DFT results

Formula	Space group	Functional	Result
Ag<sub>8</sub>BaPd<sub>4</sub>	I4/mmm	r2SCAN	net spin moment 0.0 Bohr magnetons per atom
SrGa4O7	C2/c	r2SCAN	E<sub>form</sub> -2.3 eV atom⁻¹
Co<sub>2</sub>Ga<sub>9</sub>La	P6/mmm	PBEsol	net spin moment 0.0 Bohr magnetons per atom
TlFeF3	Cmmm	r2SCAN+U	largest site-resolved magnetic moment 3.49 Bohr magnetons; spontaneous magnetization 0.00 T; energy of the lowest non-ferromagnetic order relative to the ferromagnetic state -35 meV per magnetic atom